{"compound": "cuprite (copper(I) oxide)", "system": "H_{i}-H_{i} complex, charge 0, C1 symmetry, atom: the defect's H nearest to Cu, with 2 Cu as neighbours", "method": "r2SCAN", "remark": "the structure may be metastable in r2SCAN; the defect has a further local mode, which wasn't calculated", "Cu–H–Cu valence angle [°]": 102}